Simulation summary

Sn2Pb3HgSe6 (C2/m) by BEEF-vdW (remark: doubtful: it includes the strain energy of another functional's geometry) -> ΔH_mix relative to Sn5HgSe6 (C2/m) and Pb5HgSe6 (C2/m) 1.557 meV/atom